Computed values

transition-state theory on RPBE-D3(0) on r²SCAN+rVV10 geometries predicts that one Br atom on free-standing monolayer h-BN with a four-atom hole (one N and its three neighbours) whose 6 rim atoms are replaced by O (remark: not checked against measurements; the atom probably desorbs more easily than it passes; rough, by a factor of ten or more; no tunnelling) has a log10 k (k in s⁻¹) for crossing the sheet's penetration barrier at 25 °C, starting from the landing site of -21.9 and a log10 k (k in s⁻¹) for crossing the sheet's penetration barrier at 400 °C, starting from the landing site of -3.5.
r²SCAN gives an In atom (with a share of the trapped electrons; neighbours O at 2.10, 2.15, 2.15 and 2.18 Å; nearest metal In at 2.91 Å; 1.9 Å from the defect) at an O vacancy (charge 0; the missing O was bonded to 4 In; nearest metals In at 1.9 Å, In at 2.2 Å, In at 2.6 Å, In at 2.7 Å and Zn at 3.2 Å) in a-In–Ga–Zn–O with cation ratio In:Ga:Zn = 2:1:1 (remark: a learned potential made the glass) a change in atomic-sphere s occupancy Δns (same atom, with the defect minus without) of 0.07.
ωB97M-V/SMD//B3LYP-D4 predicts that the reaction of HF with Si(OSiH₃)₃–OH (model compound for SiO₂) that cleaves the Si–O linkage in aqueous solution (3 further explicit waters, etchant at 1 mol/L, associative path) (remark: this method missed its lab check) has an electronic energy of the exit-channel complex relative to the separated-reactant asymptote of -49.4 kJ mol⁻¹.
HSE06 on r²SCAN geometries predicts that P substituting for Si at the 90° Si-core basal Shockley partial in silicon carbide (space group P6₃mc, #186) (4H polytype, Burgers vector 1/3⟨1-100⟩, line along ⟨11-20⟩, glide plane (0001), core structure: glide set, with the double-period reconstruction, one defect per 12.3 Å of line) (remark: the same calculation in r2SCAN missed its lab check in Si) has a segregation energy to the dislocation with EF at VBM + 0.6 eV, sign chosen so that positive means attraction of 0.70 eV and a segregation energy to the dislocation with EF at VBM + 2.91 eV, sign chosen so that positive means attraction of 0.82 eV.
r²SCAN+rVV10//rev-vdW-DF2 gives the decomposition of surface-bound SiH₂Cl₂ to surface-bound SiHCl₂ and hydrogen adatom on Ni(111) (remark: the same calculation in rev-vdW-DF2 missed its lab check; it probably has a faster way to split; no saddle, as the path falls straight to the products; a reactant or product has no intact minimum) a highest energy on the proposed pathway, relative to the vapor-phase reactant of -2.10 eV.
r²SCAN+rVV10//rev-vdW-DF2 predicts that SiH₂I₂* → SiHI₂* + H* on O-precovered, Si-terminated tetragonal MoSi₂(112) (12.1 O/nm²) (1.24 nm² cell) (remark: the same calculation in rev-vdW-DF2 missed its lab check on clean surfaces' barriers; the surface itself rearranges; the layer has a lower arrangement that the search missed; may include a further rebuilding of the surface) has an activation energy from the adsorbed reactant of 1.13 eV and a reverse reaction barrier with respect to separately adsorbed products of 1.74 eV.
transition-state theory on optB88-vdW//r²SCAN+rVV10 predicts that the reaction Ru(tmm)(CO)3 → Ru(tmm)(CO)2* + CO (Ru(tmm)(CO)3 = tricarbonyl(trimethylenemethane)ruthenium) at a full inhibitor layer of aniline (bound by aniline → C6H6N* + H*; 1.4 per nm²) on dried amorphous SiO₂ with 1.4 × 10¹⁴ free OH/cm² and strained, exposed surface Si (1.45 nm² cell, gas at 10 Pa) (remark: not checked against measurements; an unconfirmed saddle; one patch of a glass that a learned potential made; the slab has a lower form; with estimated vibrations) has a log10(r_net / s⁻¹) per site at 150 °C, competing reactions neglected of -11.9, a log10(r_net / s⁻¹) per site at 250 °C, competing reactions neglected of -9.8 and a log10(r_net / s⁻¹) per site at 350 °C, competing reactions neglected of -8.4.
scalar-relativistic CCSD(T) gives an isolated neutral Be–Rh atom pair (lowest electronic state found, head-on collision, by centre-of-mass energy) (remark: not checked against measurements) an internuclear separation at closest approach for E = 1000 eV of 0.356 angstrom and an internuclear separation at closest approach for E = 3000 eV of 0.2182 angstrom.